Simulation summary

ordered Sr0.5Ca0.5Pb3 (P4/mmm); PBEsol (remark: doubtful); density of states within about 0.4 eV of the Fermi level: 0.459 states/eV per atom
fcc Pt(001) slab, d_slab = 13.7 Å; RPBE; work function: 5.50 eV; vs measured: Pt (Fm-3m): work function = 5.7 eV (approximate value)